[HSE06 hybrid DFT] interstitial H near the interface of pseudomorphic Al0.5Ga0.5N on GaN(0001), 2.7 Å into the GaN from interface 1, the Ga face, (0001), of GaN against Al0.5Ga0.5N, bonded to 1 N at charge +1, bonded to 3 Ga at charge -1 (remark: one site in one model): total spin magnetic moment (q = +1) = 0.00 μ_B, distance from the H atom to its nearest bonded neighbor, N, in the +1 charge state = 1.005 Å, intrinsic atomic orbital charge, H atom, q = +1 = 0.24 e
[HSE06 hybrid DFT] interstitial Zn near the interface of amorphous Al2O3 on amorphous InGaZn4O7, 0.7 Å into the amorphous Al2O3 from interface 1, bonded to 4 O at charge +2 (remark: one site in one model): total spin magnetic moment (q = +2) = 0.00 μ_B, distance from the Zn atom to its nearest bonded neighbor, O, in the +2 charge state = 1.912 Å, intrinsic atomic orbital charge, Zn atom, q = +2 = 1.53 e
[HSE06 hybrid DFT] C vacancy near the SiO₂ interface on both polar faces of 4H-SiC (model 3), 4H-SiC(0001)/SiO₂, Si face, interface 1, 6.4 Å inside the SiC, site coordination 4 Si (remark: one site in one model): total spin magnetic moment (q = +2) = 0.00 μ_B, minimum Si–Si distance across the vacancy (q = +2) = 3.25 Å
[HSE06 hybrid DFT] near-interface H_i at the In₀.₅Ga₀.₅As(110)/Al₂O₃ interface, 0.1 Å into the amorphous Al2O3 from interface 2, the lower (110) face of In0.5Ga0.5As against Al2O3, bonded to 1 As at charge +1, bonded to 1 As at charge -1 (remark: one site in one model): total spin magnetic moment (q = +1) = 0.00 μ_B, distance from the H atom to its nearest bonded neighbor, As, in the +1 charge state = 1.512 Å, intrinsic atomic orbital charge, H atom, q = +1 = -0.01 e